Computed values

[ωB97M-V/C-PCM//B3LYP-D4] the aqueous cleavage of the Si-Si bond of Si(SiH3)3-SiH3 (a cluster model of silicon) by F⁻ with NH4⁺, 3 further explicit waters, etchant at 1 mol/L, its parts already together, direct path with no adduct (remark: this method missed its lab check): Gibbs energy change ΔG for forming the prereaction complex from the separated reactants at 25 °C = 39.7 kJ mol⁻¹, ΔG of the intermediate vs. separated reactants (bond broken, new group bound to the center, 25 °C) = 119.2 kJ mol⁻¹, TS2 free energy referenced to the free reactants (H-transfer step, T = 25 °C) = 133.4 kJ mol⁻¹, product-complex free energy at 25 °C, referenced to the free reactants = 3.9 kJ mol⁻¹
[ωB97M-V/C-PCM//B3LYP-D4] Si–N bond scission by aqueous HF/H3PO4 in the SiN_x model cluster Si(NH2)(OH)2-NHSiH3, 3 further explicit waters, etchant at 1 mol/L, its parts already together, associative path (remark: this method missed its lab check): Gibbs energy change ΔG for forming the prereaction complex from the separated reactants at 25 °C = -10.1 kJ mol⁻¹, ΔG of TS1 for Si-O bond formation at 25 °C with respect to the separate reactants = 18.3 kJ mol⁻¹, G(first intermediate, adduct) − G(separated reactants) at 25 °C = -5.5 kJ mol⁻¹, TS2 free energy referenced to the free reactants (H-transfer step, T = 25 °C) = 6.6 kJ mol⁻¹, relative Gibbs energy of the adduct INT2 (25 °C, separated reactants as zero) = -28.9 kJ mol⁻¹, ΔG‡ of TS3 for Si–F formation with H transfer at 25 °C, measured from the separated reactants = 1.5 kJ mol⁻¹
[DLPNO-CCSD(T)/CBS//B3LYP-D4 plus ωB97M-V/SMD solvation] wet-etch step hydrolysing the Si-H bond of SiH2(GeH3)-H (SiGe cluster model) with acid H3O⁺ in water, 3 further explicit waters, etchant at 1 mol/L, direct path with no adduct (remark: this method missed its lab check; probably too high, as the hydronium must stay beside the bond): Gibbs energy change ΔG for forming the prereaction complex from the separated reactants at 25 °C = 35.0 kJ mol⁻¹, ΔG‡ vs. separated reactants (Si–O formation, Si–H cleavage, 3 H transfers, 25 °C) = 141.7 kJ mol⁻¹, product-complex free energy at 25 °C, referenced to the free reactants = -11.3 kJ mol⁻¹
[r2SCAN-D4/SMD//B3LYP-D4] aqueous oxidation of the Si-Si bond of SiF3-SiH2PH2 (a cluster model of phosphorus-doped silicon) by peracetic acid, 3 further explicit waters, etchant at 1 mol/L, multistep oxidation (remark: this method missed its lab check): Gibbs energy change ΔG for forming the prereaction complex from the separated reactants at 25 °C = 24.8 kJ mol⁻¹, G(TS1) − G(separated reactants) for Si–O bond formation with H transfer at 25 °C = 26.2 kJ mol⁻¹, G_rel of the intermediate (adduct, 25 °C, separated reactants as reference) = 9.7 kJ mol⁻¹, free energy of the second TS referenced to infinitely separated reactants (2 Si–O bonds form, Si–Si and O–O break) at 25 °C = 0.3 kJ mol⁻¹, product-complex free energy at 25 °C, referenced to the free reactants = -510.3 kJ mol⁻¹